Simulation summary

Within DD-r²SCANH, PbGe₂F₆ (C2/m) is found to have a theoretical band gap of 5.85 eV. Within HSE06, CaMg₆Sc (P-6m2) (constrained to the CaMg₆Y lattice) is found to have a theoretical band gap of 0.00 eV. Sr2Ru2NiIrAs4 (C222) (-3.6% biaxial strain in the (010) plane) was studied in HISS, where its theoretical band gap equals 0.00 eV. Within AM05, HgZn3S2Se2 (Pm) (+2% uniaxial strain along [100]) is found to have a theoretical band gap of 0.63 eV.